Simulation summary

According to PBE, rhombohedral ordered Ge$_{0.5}$Si$_{0.5}$C [R3m] (-0.5% (11$\bar{2}$0) biaxial strain) has a calculated band gap of 1.4 eV.
According to PBE, tetragonal CFeO$_{2}$Sr [P4/mmm] has a density of states within about 0.2 eV of the Fermi level of 0.334 states/eV per atom, a spin polarisation near the Fermi level of 2.62 % and a largest spin moment on one atom of 2.034 μB.
According to PBEsol, orthorhombic CdMnTe$_{2}$ [Pmmm] has a lattice constant a of 4.110 Å, a lattice constant b of 4.133 Å, a lattice constant c of 5.872 Å, a density of 7.035 g/cm³, a mean distance to the nearest neighbour of 2.914 Å and a shortest distance from Te to its first shell of neighbours of 2.914 Å.
At the SevenNet-0 (machine-learned potential) level, monoclinic Ge$_{8}$Si$_{3}$Sn$_{3}$ [Cm] (+0.75% [001] uniaxial strain) shows a volume of 25 Å³/atom.
At the PBE level, Ga3ScO6 [R3] shows an electron effective mass of 0.31 m_e.
At the PET-MAD-S 1.6 (machine-learned potential) level, orthorhombic Mo$_{5}$Nb [Cmmm] (+2% biaxial strain parallel to (001), zero out-of-plane strain) shows an energy relative to the unstrained cell of 15.88 meV/atom and a mean in-plane stress, positive in tension of 7.734 GPa.
According to SevenNet-0+D3(BJ) (machine-learned potential), lithium tetrabromoaluminate (LiAlBr4) [Cmmm, #65] has a volume of 25 Å³/atom.
At the SevenNet-0 (machine-learned potential) level, orthorhombic MgSeSnTe [Ima2] shows a formation energy of -0.6 eV/atom.
According to r²SCAN, monoclinic Ag$_{6}$CrGeS$_{8}$ [Pm] (-1% (010) biaxial strain) has a calculated band gap of 0.3 eV.
According to r²SCAN, monoclinic Al$_{6}$TiW [C2/m] has a density of states within about 0.2 eV of the Fermi level of 0.196 states/eV per atom.
According to PBE, rhombohedral CuN$_{2}$Zr [R$\bar{3}$m] has a density of 6.791 g/cm³, a mean distance to the nearest neighbour of 2.227 Å, a lattice constant a of 3.272 Å, a lattice constant c of 14.47 Å and a mean distance from the Cu site to its 6 nearest neighbours of 2.269 Å.
According to r²SCAN+rVV10, trigonal ordered MoS$_{0.5}$SeTe$_{0.5}$ [P3m1] (remark: doubtful: it includes the strain energy of another functional's geometry) has a formation energy of -0.7 eV/atom.
According to PBEsol, orthorhombic ordered Zr$_{0.5}$Ti$_{0.5}$Si$_{2}$ [Amm2] has a volume of 15 Å³/atom.
At the PET-OMat-S (machine-learned potential) level, orthorhombic O$_{8}$TiVW$_{2}$ [Immm] (-2.4% (001) biaxial strain) (remark: not the ground state; doubtful: it relaxed to a cell whose proportions differ from the given one's by over 8%) shows an energy relative to the unstrained cell of 22.55 meV/atom and a mean in-plane stress, positive in tension of -13.62 GPa.
According to PET-OMAD-S (machine-learned potential), Mg2Cd3ZnTe6 [C222] (-0.5% uniaxial strain along [100]) has a volume of 33 Å³/atom.
According to PBE, LiBaTiBiO6 [F-43m] (at 12 GPa) (remark: doubtful) has a hole mass (harmonic mean over directions) of 1.299 m_e.
At the PET-OMat-S (machine-learned potential) level, hexagonal ordered Ta$_{2}$In$_{0.5}$Al$_{0.5}$C [P$\bar{6}$m2] (remark: without LO-TO splitting) shows a highest zone-center phonon of 662 cm-1.
According to PBEsol, monoclinic PtSe$_{8}$Sn$_{2}$Zr [C2/m] has a formation energy of -0.6 eV/atom.
At the PBEsol level, V3Hf2Ta3C8 [Pm] (+3% biaxial strain in the (100) plane) shows a density of states within about 0.4 eV of the Fermi level of 0.489 states/eV per atom, an energy relative to the unstrained cell of 37.68 meV/atom and a mean in-plane stress, positive in tension of 17.70 GPa.
According to SevenNet-0 (machine-learned potential), CuNbO3 [R3c] (remark: without LO-TO splitting) has a highest zone-center phonon of 781 cm-1.
At the LDA level, tetragonal KLaO$_{6}$Ti$_{2}$ [P4/mmm] ([100]–[001] shear strain: +1.2%) shows an electron effective mass of 0.54 m_e.
At the LDA level, hexagonal CaMg$_{14}$Zr [P$\bar{6}$m2] shows a formation energy of 0.0 eV/atom.
According to AM05, rhombohedral Co$_{3}$MnNi [R3m] (4 GPa) has a density of states within about 0.2 eV of the Fermi level of 1.372 states/eV per atom, a spin polarisation near the Fermi level of -18.92 % and a largest spin moment on one atom of 1.504 μB.
At the SevenNet-0 (machine-learned potential) level, PtPd2 [I4/mmm] (+1% uniaxial strain along [100]) shows a volume of 16 Å³/atom.
According to PBEsol, orthorhombic ordered Hf$_{0.5}$Ti$_{0.5}$O$_{2}$ [Pmmm] ([100]–[001] shear strain: +4.5%) (remark: doubtful) has an electron effective mass of 0.95 m_e.
According to PBE+SOC, ZrTiN2 [R-3m] (at 20 GPa) has a density of states within about 0.2 eV of the Fermi level of 0.364 states/eV per atom.
According to PET-OMAD-S (machine-learned potential), a 2D sheet of MoReTe$_{4}$ (uniaxial ε = +2.4% along the shortest lattice translation) has an energy relative to the unstrained cell of 4.230 meV/atom and a uniaxial stress, positive in tension of 1.659 N/m.
At the PET-OMAD-S (machine-learned potential) level, Pb2Zn2STe3 [Pm] shows a lowest optical phonon at the zone centre (negative if imaginary) of 27.20 cm⁻¹.
According to PBE+D3(BJ), Al2SeS [P-6m2] (+1.5% biaxial strain in the (0001) plane) has a lowest optical phonon at the zone centre (negative if imaginary) of 26.51 cm⁻¹ and a mean electronic relative permittivity of 6.321.
According to r²SCAN, GaGe3 [Fm-3m] has a formation energy of 0.5 eV/atom.
According to PBEsol, rhombohedral ordered Na$_{0.5}$Li$_{0.5}$TaO$_{3}$ [R3] (+3% [1$\bar{1}$00] uniaxial strain) has a volume of 12 Å³/atom.
According to MACE-MPA-0 (machine-learned potential), tetragonal AlCa$_{3}$N$_{3}$ [P4/mmm] (remark: without LO-TO splitting) has a highest zone-center phonon of 879 cm-1.